Simulation summary

crystal  space group  functional  bulk modulus B0 [GPa]
ScVAlAs  Pm  PET-OMat-S (machine-learned potential)  97
HfTiV2N4  P2/m  MACE-MPA-0 (machine-learned potential)  243
AuInSn2  P-3m1  DFT (PBE)  40
BaSrZrTiO6  Pmm2  SevenNet-l3i5 (machine-learned potential)  130